r²SCAN gives SrLa4H10 (space group R-3m) a magnetic moment per atom of 0.00 Bohr magnetons per atom.
r²SCAN gives cubic MoGe (space group P2₁3, No. 198) a magnetic moment per atom of 0.00 Bohr magnetons per atom.
r²SCAN predicts that MgGeAs2 (space group I-42d) has a magnetic moment per atom of 0.00 Bohr magnetons per atom.
r2SCAN+rVV10 gives monoclinic TlBiP₂S₆ (space group P2₁, No. 4) a magnetic moment per atom of 0.00 Bohr magnetons per atom.
r2SCAN+U gives orthorhombic HoFeO₃ (remark: 4f moments left out) a magnetic moment per atom of 0.00 Bohr magnetons per atom. Experimentally, it has a saturation moment per atom of 0.0082 μB (orthoferrite, in a saturating field, weak ferromagnetic moment of canted antiferromagnet).
r²SCAN predicts that orthorhombic BaPtH₄ (space group Immm, No. 71) has a magnetic moment per atom of 0.00 Bohr magnetons per atom.
r²SCAN gives tetragonal LaNiSi (space group I4₁md, No. 109) a magnetic moment per atom of 0.00 Bohr magnetons per atom.
r²SCAN gives monoclinic Ho₃Fe₂Ge₄ (space group C2/m, No. 12) (remark: 4f moments left out) a magnetic moment per atom of 0.00 Bohr magnetons per atom.
r2SCAN+rVV10 gives cubic Cd₃ZnSe₄ (space group P4̄3m, No. 215) a magnetic moment per atom of 0.00 Bohr magnetons per atom.
r2SCAN+rVV10 gives trigonal CdPtSeO₆ (space group P3̄1c, No. 163) a magnetic moment per atom of 0.00 Bohr magnetons per atom.
r2SCAN+rVV10 gives CaFeB (space group P4/nmm) (remark: the magnetic order is undecided) a magnetic moment per atom of 0.34 Bohr magnetons per atom.
r²SCAN predicts that cubic TiSiO₄ (space group F4̄3m, No. 216) has a magnetic moment per atom of 0.00 Bohr magnetons per atom.
r2SCAN+U predicts that rhombohedral Mo₂O₃ (space group R3̄c, No. 167) has a magnetic moment per atom of 0.00 Bohr magnetons per atom.
r2SCAN+rVV10 gives orthorhombic CsDyCdSe₃ (space group Cmcm, No. 63) (remark: 4f moments left out) a magnetic moment per atom of 0.00 Bohr magnetons per atom.
r²SCAN gives Sc2Mg (space group Cmcm) (remark: the magnetic order is undecided) a magnetic moment per atom of 0.35 Bohr magnetons per atom.
r2SCAN+U gives orthorhombic FeIrO₄ (space group Cmmm, No. 65) a magnetic moment per atom of 0.00 Bohr magnetons per atom.
r²SCAN gives thortveitite-type Mg₂As₂O₇ (space group C2/m, No. 12) a magnetic moment per atom of 0.00 Bohr magnetons per atom.
r²SCAN gives trigonal CoCu₈ (space group P3̄m1, No. 164) (remark: the magnetic order is undecided) a magnetic moment per atom of 0.20 Bohr magnetons per atom.
r2SCAN+rVV10 predicts that monoclinic LiCaBr₃ (space group P2₁/m, No. 11) has a magnetic moment per atom of 0.00 Bohr magnetons per atom.
r²SCAN predicts that monoclinic NaAgS₅ (space group P2/c, No. 13) has a magnetic moment per atom of 0.00 Bohr magnetons per atom.
r²SCAN gives NaCl-type ThC a magnetic moment per atom of 0.00 Bohr magnetons per atom.
r2SCAN+U gives Ti2V2O7 (space group P-1) a magnetic moment per atom of 0.00 Bohr magnetons per atom.
r²SCAN gives cubic Fe (space group Fm3̄m, No. 225) a magnetic moment per atom of 2.78 Bohr magnetons per atom. In the lab, Fe (bcc α) shows a saturation moment per atom of 2.2 μB.
r2SCAN+rVV10 predicts that orthorhombic BaIr₂In₃ (space group Cmcm, No. 63) has a magnetic moment per atom of 0.00 Bohr magnetons per atom.
r²SCAN gives monoclinic Na₂P₂S₆ (space group P2₁/m, No. 11) a magnetic moment per atom of 0.00 Bohr magnetons per atom.
r²SCAN gives orthorhombic K₂Li₃GaO₄ (space group Ibam, No. 72) a magnetic moment per atom of 0.00 Bohr magnetons per atom.
r2SCAN+U gives cubic LaMn₃Cr₄O₁₂ (space group Im3̄, No. 204) a magnetic moment per atom of 0.00 Bohr magnetons per atom.
r2SCAN+U predicts that triclinic Li₉Mn₁₀O₂₀ (space group P1, No. 1) has a magnetic moment per atom of 0.00 Bohr magnetons per atom.
r²SCAN gives tetragonal Mg₄Rh₃Au (space group I4/mmm, No. 139) a magnetic moment per atom of 0.00 Bohr magnetons per atom.
r2SCAN+rVV10 gives beta-ZrNI a magnetic moment per atom of 0.00 Bohr magnetons per atom.
r²SCAN gives tetragonal InSbS₄ (space group I4̄, No. 82) a magnetic moment per atom of 0.00 Bohr magnetons per atom.
LAK gives chalcopyrite MgSiP₂ a magnetic moment per atom of 0.00 Bohr magnetons per atom.